Computed values

At the r²SCAN+rVV10 level, BaSn<sub>6</sub>Bi<sub>2</sub> (C2/m) (remark: metallic, and in good metals electrons carry most of the heat) shows a ratio of bulk modulus to shear modulus of 2.23, a longitudinal acoustic velocity of 2.72 km s⁻¹, a shear-wave speed c<sub>s</sub> of 1.44 km s⁻¹, a v<sub>m</sub> of 1.61 km s⁻¹, a Debye temperature of 152 K and a minimum lattice thermal conductivity κ<sub>min</sub> of 0.31 W/(m K).